Computed values

Task: estimate the r²SCAN result for 2-MnP₄ [P1̄].
Answer: modulus of rigidity 125 GPa and elastic modulus (E) 291 GPa

Task: estimate the r²SCAN+U result for Fe₃V₂O₈(AsO₄) [Cmcm].
Answer: modulus of rigidity 57 GPa and elastic modulus (E) 143 GPa

Task: estimate the r²SCAN result for TiWMnCo3Ge3 [Pmn21].
Answer: modulus of rigidity 93 GPa and elastic modulus (E) 235 GPa

Task: estimate the r²SCAN+rVV10 result for VO₂F·H₂O [Pc].
Answer: modulus of rigidity 25 GPa and elastic modulus (E) 63 GPa

Task: estimate the GGA-PBEsol result for SnSiO₃ [P2/c].
Answer: modulus of rigidity 31 GPa and elastic modulus (E) 74 GPa

Task: estimate the GGA-PBEsol result for Dy₅Lu₃Ir₂In₂ [F4̄3m].
Answer: modulus of rigidity 35 GPa and elastic modulus (E) 90 GPa

Q: What does r²SCAN give for Hf₄AsN₄Te [P3̄m1]?
A: The modulus of rigidity is 71 GPa and the elastic modulus (E) is 184 GPa.

Task: estimate the r²SCAN+U result for Fe2O2(TeO3) [P-1].
Answer: modulus of rigidity 26 GPa and elastic modulus (E) 67 GPa

Task: estimate the r²SCAN+rVV10 result for K₂ZnSe₂ [Ibam].
Answer: modulus of rigidity 12 GPa and elastic modulus (E) 30 GPa

Task: estimate the r²SCAN result for LiZnN [F4̄3m].
Answer: modulus of rigidity 95 GPa and elastic modulus (E) 229 GPa

Task: estimate the r²SCAN result for ordered Ge₀.₂₅Si₀.₇₅ [P4̄m2].
Answer: modulus of rigidity 66 GPa and elastic modulus (E) 160 GPa

Task: estimate the r²SCAN result for BaSrO2 [R-3m].
Answer: modulus of rigidity 46 GPa and elastic modulus (E) 117 GPa

Q: What does r²SCAN+rVV10 give for AgInTe₂ [P4̄m2]?
A: The modulus of rigidity is 13 GPa and the elastic modulus (E) is 37 GPa.

Task: estimate the r²SCAN result for Ir₄B₃ [Immm].
Answer: modulus of rigidity 62 GPa and elastic modulus (E) 175 GPa

Task: estimate the r²SCAN result for Ti₅Re₃OsPd [P4mm].
Answer: modulus of rigidity 86 GPa and elastic modulus (E) 228 GPa

Q: What does r²SCAN give for CoSi₄ [R3̄m]?
A: The modulus of rigidity is 33.9 GPa and the elastic modulus (E) is 93.5 GPa.

Task: estimate the GGA-PBEsol result for Zn3As2O6 [Pbam].
Answer: modulus of rigidity 19 GPa and elastic modulus (E) 50 GPa

Q: What does r²SCAN give for Ti₂Pd₂Pt [Cmcm]?
A: The modulus of rigidity is 45 GPa and the elastic modulus (E) is 124 GPa.

Task: estimate the r²SCAN result for CoTe [R3m].
Answer: modulus of rigidity 44 GPa and elastic modulus (E) 105 GPa

Task: estimate the r²SCAN+U result for Fe₂AlV₃O₁₂ [Cmcm].
Answer: modulus of rigidity 62 GPa and elastic modulus (E) 157 GPa

Q: What does r²SCAN+rVV10 give for BeAu2O4 [Fddd]?
A: The modulus of rigidity is 60 GPa and the elastic modulus (E) is 159 GPa.

Task: estimate the r²SCAN result for Rb₂CaHgF₆ [P2₁/c].
Answer: modulus of rigidity 15 GPa and elastic modulus (E) 40 GPa

Task: estimate the r²SCAN result for NaZr₂N₃ [P6₃/mmc].
Answer: modulus of rigidity 79 GPa and elastic modulus (E) 200 GPa

Task: estimate the r²SCAN result for β-VTeO₄.
Answer: modulus of rigidity 30 GPa and elastic modulus (E) 72 GPa